Simulation summary

With DFT-r2SCAN, we obtain for a neutral Sn vacancy (VSn) in NiAs-type SnCu (P63/mmc, No. 194) (32-atom cell) a mean density of states in a window of roughly ±0.4 eV centred on EF of 0.326 states/eV per atom.
Calculations on Ta3Nb3C2N4 (Pm, No. 6) with PET-OMat-S (machine-learned potential) yield a Voigt–Reuss–Hill shear modulus of 159.1 GPa, an E_VRH of 402.0 GPa and a Poisson's ratio (Voigt–Reuss–Hill average) of 0.263.
With PBE+D3(BJ), we obtain for ScBi2SbTe6 (Cm, No. 8) a calculated bandgap of 0.62 eV.
Calculations on Cu3Au-type Pt3In with DFT-PBEsol yield a mean density of states in a window of roughly ±0.4 eV centred on EF of 0.659 states/eV per atom.
Calculations on a neutral Si vacancy (VSi) in SiGe (Imm2, No. 44) (32-atom cell) with DFT-PBEsol yield an average outward breathing displacement of the defect's nearest neighbours of -0.235 Å and a displacement d_max of the most displaced host atom of 0.345 Å.
Calculations on rocksalt CsCl (Fm-3m, No. 225) with PBEsol+D3(BJ) yield a calculated bandgap of 4.87 eV. When CsCl (CsCl type, Pm-3m) is measured, the band gap is 8.3 eV (mostly low-temperature values).
With rVV10, we obtain for a 2D sheet of SnGeSSe (Pm, No. 6) (4 layers) (remark: doubtful) a conduction band minimum below the vacuum level of 4.39 eV.
Calculations on Se-site Te (TeSe) (next to 3 Ta) in TaMoSe4 (P-6m2, No. 187) (1 in 16) with PBE+D3(BJ) (remark: doubtful) yield a mean density of states in a window of roughly ±0.4 eV centred on EF of 0.369 states/eV per atom.
With DFT-r2SCAN, we obtain for PbSn4SeTe4 (I4mm, No. 107) (remark: doubtful: it includes the strain energy of another functional's geometry) a formation energy of -0.32 eV atom⁻¹.
With DFT-PBE, we obtain for Al3B2P2As3(11-20) (R3m, No. 160) (5.6 Å film) an average nearest-neighbor distance of 2.153 Å, a slab thickness between the outermost nuclei of 4.592 Å and a shortest interatomic distance of 1.805 Å.
Calculations on zincblende GaSb(110) (F-43m, No. 216) (6.5 Å film) with DFT-r2SCAN yield a conduction band minimum below the vacuum level of 4.55 eV. Experimentally, the (110) surface of GaSb (F-43m) has an electron affinity of 4.06 eV (single crystal, (110) face, photoelectric threshold minus gap).
With RPBE, we obtain for a 2D sheet of WSSe (R3m, No. 160) (1 layer) (remark: doubtful: it includes the strain energy of another functional's geometry) a formation energy of -0.59 eV atom⁻¹.
Calculations on the (001) surface of LiF (Fm-3m) (10.0 Å film) with rSCAN (remark: doubtful: it includes the strain energy of another functional's geometry) yield a surface formation energy of 0.45 J/m^2. As measured, LiF (Fm-3m) has a surface energy of 0.34 J/m² (single crystal, solid-vapour).
Calculations on the (110) surface of SnGe (F-43m) (10.8 Å film, hydrogen-capped) with DFT-r2SCAN yield an excess energy per unit surface area vs. the bulk and free H2 molecules of 0.443 J/m^2.
Calculations on SnSi7C8 (Pm, No. 6) with DFT-HSE06 yield a calculated largest spacing between adjacent energy levels near the Fermi level of 2.367 eV and a calculated E_gap (HOMO-LUMO) of 2.367 eV.
With DFT (LDA), we obtain for rhombohedral Sb (R-3m, No. 166) (remark: doubtful) a mean density of states in a window of roughly ±0.2 eV centred on EF of 0.090 states/eV per atom.
Calculations on a sheet of PTaC2 with DFT-PBE yield a unit cell dimension a of 3.164 Å and a z_max − z_min of the atomic positions of 9.329 Å.
Calculations on CsKSe3 (Cmc21) with DFT-PBE yield a conduction-band effective mass of 0.58 m_0.
Calculations on a (001) thin film of CrB (about 9 Å thick) with optB86b-vdW yield a WF of 4.95 eV.
With DFT-PBEsol, we obtain for Pb5SeTe4 (R-3m, No. 166) a Voigt–Reuss–Hill shear modulus of 27.63 GPa, an E_VRH of 69.19 GPa, a C11 of 82.06 GPa, a C12 of 21.49 GPa and a C13 of 36.24 GPa.
With DFT-r2SCAN, we obtain for N-site O (O_N) (site 2 of 6) in HfTi4VN6 (P3m1, No. 156) (4.17% O) (remark: doubtful: a reported test of magnetic order or of stability may not show what is said of it) a mean density of states in a window of roughly ±0.4 eV centred on EF of 0.437 states/eV per atom.
With DFT-r2SCAN, we obtain for a 2D sheet of Tl5InI6 (remark: doubtful: it includes the strain energy of another functional's geometry) an E_mix (reference: InI and TlI sheets of the same type) of 0.672 meV per atom.
With DFT (LDA), we obtain for a sheet of HfSSe a hole conductivity effective mass (directional harmonic mean) of 0.167 m_0.
With DFT-PBE, we obtain for a neutral Ga vacancy (VGa) in Hf5Ga3 (P63/mcm, No. 193) (32-atom cell) an average outward breathing displacement of the defect's nearest neighbours of -0.018 Å and a displacement d_max of the most displaced host atom of 0.130 Å.